Computed values

## ScZrSi in P4/nmm
vdW-DF3-opt1 results
D(E) averaged from about 0.4 eV below to about 0.4 eV above EF: 0.796 states/eV per atom

## ScNiPt₄ in Cmmm
r²SCAN results
D(E) averaged from about 0.4 eV below to about 0.4 eV above EF: 0.784 states/eV per atom